Q: What does HSE06 give for Ta3Nb4 (space group I4/mmm)?
A: The N(E) within ~0.4 eV of EF is 1.154 states/eV per atom.

Q: What does PBEsol give for the (001) surface of Zr8Au (space group I4/mmm) (slab thickness = 8.4 Å)?
A: The γ_surf is 1.62 J/m^2.

Q: What does PET-OMat-S (machine-learned potential) give for Se substituting for Br in ScIBr (space group P21/m) (1 in 8) (remark: doubtful: it includes the strain energy of another functional's geometry)?
A: The substitution energy E_sub is -0.44 eV.

Q: What does r²SCAN+SOC give for the (100) surface of Ti3SnC (space group P4/mbm) (8.9 Å film)?
A: The vacuum work function is 2.86 eV.

Q: What does r²SCAN give for the point defect H_i× in In6GaN7 (space group R-3) (28-atom cell, chemical potentials of the pure elements)?
A: The energy of formation is 1.21 eV.

Task: estimate the MACE-MPA-0 (machine-learned potential) result for the point defect V_Zn× (site 1 of 2) in Cd2ZnTe3 (space group Pm) (24-atom cell, chemical potentials of the pure elements).
Answer: energy of formation 1.48 eV

Q: What does r²SCAN give for the point defect Rb_i× in Rb3RhF6 (space group P-1) (30-atom cell, chemical potentials of the pure elements)?
A: The energy of formation is -0.53 eV.

Q: What does MACE-MPA-0 (machine-learned potential) give for GeSi2N4 (space group Pm)?
A: The cell volume per atom is 11.2 Å^3/atom.

Q: What does r²SCAN+D3(BJ)-ATM give for the point defect Zn_Si in Ti2Si (space group I4/mcm) (substitution level 1/8)?
A: The N(E) within ~0.4 eV of EF is 0.687 states/eV per atom.

Task: estimate the LDA result for Bi substituting for Sb (site 1 of 2) in In7P2As2Sb3 (space group I-4m2) (1 in 6) (remark: doubtful: it includes the strain energy of another functional's geometry).
Answer: substitution energy E_sub 0.39 eV

Task: estimate the LDA result for the (100) surface of VMo5 (space group Cmmm) (slab thickness = 8.8 Å) (remark: doubtful: it includes the strain energy of another functional's geometry).
Answer: γ_surf 3.35 J/m^2

Q: What does PBEsol give for Cu2HgSnSe3S (space group Cm)?
A: The cell volume per atom is 23.4 Å^3/atom.

Q: What does r²SCAN give for MgAg2GeS4 (space group Pmn2_1)?
A: The formation energy from the elements is -0.67 eV per atom.

Task: estimate the PBEsol result for Cr4Ru8Be3Sn (space group Pm-3m).
Answer: formation energy referenced to the Fm-3m phases of CrRu2Sn and CrRu2Be 60.25 meV atom⁻¹, modulus of rigidity (Hill average) 106.7 GPa, isotropic Young's modulus in the Voigt–Reuss–Hill (VRH) scheme 281.8 GPa, frequency of the highest optical mode at Γ in the computed cell 403.6 cm-1, isotropic Poisson ratio (VRH) 0.321 and longitudinal sound velocity vl (polycrystalline) 6.440 km s⁻¹

Q: What does GW (G0W0 from r²SCAN) give for ordered In0.2Al0.2Ga0.6Sb (space group Cm)?
A: The optical transition energy (median) is 3.970 eV.

Q: What does optPBE-vdW give for TaNbW2S8 (space group P3m1)?
A: The N(E) within ~0.4 eV of EF is 0.350 states/eV per atom.

Q: What does PBEsol give for the (11-20) surface of BaPt3 (space group R-3m) (slab thickness = 4.5 Å)?
A: The γ_surf is 1.45 J/m^2.

Task: estimate the PBEsol result for the (11-20) surface of ordered Ba0.5Sr0.5O (space group P-6m2) (slab thickness = 9.1 Å).
Answer: calculated Eg (direct) 1.022 eV

Q: What does HSE06 give for the (001) surface of NaRuPb2O6 (space group P2_1/c) (slab thickness = 16.1 Å) (remark: doubtful: it includes the strain energy of another functional's geometry)?
A: The γ_surf is 0.47 J/m^2.

Q: What does DD-r²SCANH give for SrScPO (space group Pmc2_1)?
A: The calculated largest eigenvalue gap in the neighborhood of the Fermi level is 2.681 eV and the calculated E_gap (HOMO-LUMO) is 2.681 eV.

Task: estimate the r²SCAN result for the point defect Li_V (12-fold site) in V5Se4 (space group I4/m) (substitution level 1/15).
Answer: N(E) within ~0.4 eV of EF 0.745 states/eV per atom

Q: What does r²SCAN give for the (101) surface of Hf4Ru5Sn (space group P4/mmm) (9.5 Å film)?
A: The vacuum work function is 3.60 eV.

Q: What does LDA give for the (001) surface of NaHF2 (space group Pnnm) (6.9 Å film)?
A: The calculated bandgap energy is 6.40 eV.

Q: What does PBEsol give for the (010) surface of MgLa2RhO6 (space group P2_1/c) (slab thickness = 11.2 Å)?
A: The net spin moment is 0.10 μB/atom.